With B3LYP-D4/C-PCM, we obtain for acid hydrolysis of the In–O bond in the In<sub>2</sub>O<sub>3</sub> cluster model InCl<sub>2</sub>(H<sub>2</sub>O)-OIn(OH)<sub>2</sub>(H<sub>2</sub>O) by aqueous H<sub>3</sub>O⁺ (3 further explicit waters, etchant at 1 mol/L, hydrolysis) (remark: this method missed its lab check; the metal has fewer neighbors than in many solids, so may react far more easily than its film; the metal may hold too few waters; ωB97M-V's barriers on metals are below measured ones; forms with a further bridge, which can be much lower, were left out) a Gibbs free energy rise ΔG (25 °C, between the two barrier-defining points of ωB97M-V) of 33.9 kJ/mol.